Computed values

compound & space group & functional & states at the Fermi level [per eV per atom] \\
\hline
Ti8Sn2Te & C2/m & r2SCAN meta-GGA & 0.53 \\
YSc2CuAl3Ge2 & Amm2 & r2SCAN meta-GGA & 0.41 \\
Hf2MoAl & P4/mmm & r2SCAN meta-GGA & 0.51 \\
Ba5Zn4Al & P4/mmm & r2SCAN meta-GGA & 0.69 \\
ScCo4Al3 & P4/mmm & r2SCAN meta-GGA & 0.18 \\
Pd5RhSe12 & C2/m & r²SCAN+rVV10 & 0.17 \\
InBi4 & C2/m & r²SCAN+rVV10 & 0.51 \\
La2Ni2Pd & P4/mbm & r2SCAN meta-GGA & 0.63 \\
Y7Rh2Te2 & Imm2 & r2SCAN meta-GGA & 0.66 \\
La3Ge2Si4 & C2/m & r2SCAN meta-GGA & 0.55 \\
Sr2Pt4AlSi3 & P-4m2 & r2SCAN meta-GGA & 0.51 \\
SrCaPd2 & P4/mmm & r2SCAN meta-GGA & 0.34 \\
Sr2Cu3GaSn4 & P-4m2 & r2SCAN meta-GGA & 0.37 \\
Ru2Rh3 & C2/m & r2SCAN meta-GGA & 1.08 \\
SrIn(PO4)2 & C2/m & r2SCAN meta-GGA & 0.42 \\
Sr2Ir3AuGa4 & P-4m2 & r2SCAN meta-GGA & 0.44 \\